Calculated properties

cubic AsGa, hydrogen interstitial defect adjacent to a boron-for-gallium substitution (Hᵢ–B_Ga), charge 0, spin 1/2, about C3v symmetry, nucleus: B with 1 H at 1.23 Å and 3 As at 2.12 Å, part of the defect, 3.25 Å from the atom with the most spin
functional: HSE06
remark: in a test radical the isotropic part was over 25% off the all-electron value
isotropic ¹¹B hyperfine coupling a: 98.6 MHz
axial ¹¹B hyperfine coupling b (A∥ = a + 2b): 11.5 MHz

w-AlN, vacant nitrogen site adjacent to a silicon-for-aluminum substitution (Va_N–Si_Al), spin magnetic moments of 0 and 1 μB in charge states 0 and -1, respectively
functional: DD-r²SCAN
remark: a lower electronic state was found; such values missed their lab check
vertical emission energy if radiative (electron capture at charge 0): 0.58 eV
vertical photoionization energy (electron release from charge -1): 2.26 eV
vertical emission energy if radiative (hole capture at charge -1): 4.39 eV
vertical photoionization energy (hole release from charge 0): 6.07 eV

SiO₂/Si₀.₇₅Ge₀.₂₅(110) interface with the Si₀.₇₅Ge₀.₂₅ strained to Si, Si dangling bond (backed by three Si, a centre of the Pb family) with added OH near the interface, depth in Si₀.₇₅Ge₀.₂₅ = 1.0 Å, relative to interface 1
functional: HSE06
remark: one site in one model; its depth differs with its charge
net spin moment (charge state 0): 0.00 μB

Al(CH₃)F₂* → AlF₂* + CH₃* on aluminum-terminated D0₂₃-phase ZrAl₃(110)
functional: optB88-vdW//rev-vdW-DF2
remark: the same calculation in rev-vdW-DF2 missed its lab check; the top lies below the separated reactants or products
activation barrier from the adsorbed reactant: 0.47 eV
energy of the transition state relative to the gas-phase reactant: -1.54 eV

Al₂Cu in I4/mcm, No. 140, randomly located boron interstitial defects (B_i), concentration of 11.9 per 100 host sites
functional: GGA-PBEsol
remark: the interstitials may not be on their most stable site
density of states at the Fermi level: 0.28 states/(eV atom)

reaction Rh(hfac)(CO)2* + O* → Rh(CF3C(O)CC(CF3)O)(CO)2* + OH* on Rh(100), hfac: hexafluoroacetylacetonate
functional: harmonic transition-state theory on RPBE//rev-vdW-DF2
remark: the barrier may be too low, as DFT didn't follow the whole path
log10 of the forward rate constant in s⁻¹ (200 °C, per site at unit coverages): 0.6
log10 of the forward rate constant in s⁻¹ (300 °C, per site at unit coverages): 2.7
log10 of the forward rate constant in s⁻¹ (400 °C, per site at unit coverages): 4.2
log10 of the backward rate constant in s⁻¹ (300 °C, per site at unit coverages): 2.9

gaseous SeO2(OH), name: hydroxodioxoselenium
functional: binary-encounter-Bethe (BEB) theory on G0W0 levels//ωB97X-D3(BJ)
remark: not checked against measurements
electron energy at the peak of the ionization cross section: 91 eV

reaction Si3H8* → SiH3SiH2* + SiH3* on Si-terminated CoSi2(111) precovered with 2.7 Me-amd per nm², 1.49 nm² cell, Me-amd: N,N'-dimethylacetamidinate
functional: harmonic transition-state theory on r²SCAN+rVV10//rev-vdW-DF2
remark: the same calculation in rev-vdW-DF2 missed its lab check on clean surfaces' barriers; the layer has a lower arrangement that the search missed; the barrier may be too high, as the path starts above the reactants' lowest state; the layer rearranges into a higher form than its reference, and a lower one may exist
log10 of the forward rate constant in s⁻¹ (200 °C): -0.1
log10 of the forward rate constant in s⁻¹ (300 °C): 1.9
log10 of the forward rate constant in s⁻¹ (400 °C): 3.4
log10 of the reaction probability per collision from the gas (300 °C, if the layer doesn't block it): -10.7